CoCuSn4 in P4/mmm, No. 123 by DFT (r2SCAN) -> E_form 0.1 eV atom⁻¹
Y2NiSn6 in Cmmm by DFT (r2SCAN) -> Bader partial charge averaged over Y sites 1.55 e, Bader partial charge averaged over Ni sites -0.53 e, Bader partial charge averaged over Sn sites -0.43 e
K2ZnPH in P21/m, No. 11 by DFT (r2SCAN) -> n(H 1s) per atom summed over filled states 1.6, centre of gravity of the occupied H 1s states with respect to the top of the valence band -3.40 eV
In7Cl9 in Pa-3 by r2SCAN+rVV10 -> calculated band gap 2.2 eV